Simulation summary

[PBE+D3(BJ)] BCT-ZnO: polycrystalline shear wave velocity = 2.458 km/s, elastic Debye temperature θD = 355.0 K [expt.: ZnO (P63mc): transverse speed of sound 2.84 km/s (293 K); ZnO (wurtzite, P63mc): Debye temperature 416 K (calorimetric, low-temperature limit)]
[PET-OMat-S+D3(BJ) (machine-learned potential)] trigonal HfZrSn3S5Se5 in P3m1, no. 156: formation energy = -0.89 eV/atom
[PBEsol] monoclinic Mg5HgSTe5 in Cm, no. 8: average of the 4 shortest interatomic distances from the Mg site = 2.730 Å
[LDA] rhombohedral CaHfO2F2 in R3m, no. 160, -2.4% uniaxial strain along [11-20], other dimensions held: mean nearest-neighbour (NN) spacing = 2.108 Å, minimum first-shell coordination distance d_min of O = 1.950 Å, longest O–neighbour distance in the first coordination sphere = 2.635 Å
[HSE03] monoclinic AgCrHfS4 in P2/m, no. 10, +1.6% uniaxial strain along [100], other dimensions held: magnetization M = 0.43 μB/atom
[PBEsol] chalcopyrite CuAlS2: calculated Eg = 1.71 eV [expt.: band gap 3.5 eV (chalcopyrite)]
[PBE] rhombohedral AgCoOS in R3m, no. 160: crystal density = 6.728 g/cm3, mean nearest-neighbour (NN) spacing = 2.208 Å, lattice parameter a = 3.103 Å, length of lattice vector c = 19.08 Å, average of the 6 shortest interatomic distances from the Co site = 2.111 Å
[LDA] monoclinic AuAg2Cu2In7 in P2, no. 3, -1% biaxial strain in the (001) plane: DOS within ~0.4 eV of EF = 0.359 states/eV per atom
[PBEsol] Zn3SeTe2 in P-3m1: crystal density = 6.918 g/cm3, mean nearest-neighbour (NN) spacing = 2.737 Å, lattice parameter a = 3.886 Å, length of lattice vector c = 9.732 Å, average of the 6 shortest interatomic distances from the Zn site = 2.770 Å
[PBEsol] trigonal WTiN2 in P-3m1, no. 164: DOS within ~0.2 eV of EF = 0.214 states/eV per atom, average band velocity magnitude at EF = 4.073 10⁵ m/s
[rSCAN] InNiSb2 in P-4m2 (remark: doubtful: it includes the strain energy of another functional's geometry): formation energy = 0.02 eV/atom
[PBE] monoclinic NbMo3N4 in C2/m, no. 12, +1% biaxial strain in the (010) plane, other dimensions held: mean nearest-neighbour (NN) spacing = 2.191 Å, minimum first-shell coordination distance d_min of Mo = 2.182 Å, longest Mo–neighbour distance in the first coordination sphere = 2.251 Å
[PBEsol] tetragonal Fe2Sb in P4/nmm, no. 129, on the lattice of Fe2As: DOS within ~0.2 eV of EF = 0.943 states/eV per atom, electron spin polarization in an energy window around EF = -28.22 %, maximum spin magnetic moment on a single atom = 1.633 Bohr magnetons
[PET-OMat-S+D3(BJ) (machine-learned potential)] trigonal Mo4S3Se3Te2 in P3m1, no. 156: lowest optical phonon frequency at Γ (imaginary shown as negative) = 17.96 cm⁻¹
[LDA] Ge4SSe2Te in Pm, -2% biaxial strain in the (001) plane: calculated Eg = 0.26 eV
[MACE-MPA-0 (machine-learned potential)] Bi3Sb in Pm: lowest optical phonon frequency at Γ (imaginary shown as negative) = 23.98 cm⁻¹